{"compound": "BiSb7Te12", "space_group": "C2/m, No. 12", "method": "r2SCAN+rVV10", "electron effective mass [electron masses]": 0.17}
{"compound": "Rb2Zn5As4", "space_group": "Cmcm, No. 63", "method": "r²SCAN", "electron effective mass [electron masses]": 0.16}
{"compound": "Ca4SiP4", "space_group": "P-43n, No. 218", "method": "r²SCAN", "electron effective mass [electron masses]": 0.93}
{"compound": "Ra2MgWO6", "space_group": "Fm-3m, No. 225", "method": "r²SCAN", "electron effective mass [electron masses]": 1.20}
{"compound": "MnSc2TiO6", "space_group": "R3, No. 146", "method": "r2SCAN+U", "electron effective mass [electron masses]": 6.90}
{"compound": "thulium orthoniobate (TmNbO4)", "space_group": "C2/c, No. 15", "method": "r²SCAN", "electron effective mass [electron masses]": 2.10}
{"compound": "PaSnCl6", "space_group": "R-3, No. 148", "method": "r2SCAN+rVV10", "electron effective mass [electron masses]": 3.10}
{"compound": "PdPt3S4", "space_group": "P4_2/m, No. 84", "method": "r²SCAN", "electron effective mass [electron masses]": 0.71}